The (001) facet of K2NiF4-type Sr2VO4 was studied in DFT-r2SCAN, where its adsorption energy of HCOO by r2SCAN equals -2.56 eV. Within DFT-r2SCAN, the (10-11) facet of rhombohedral Ni3(O2)4 [No. 148] is found to have an adsorption energy of HCOO by r2SCAN of 0.12 eV.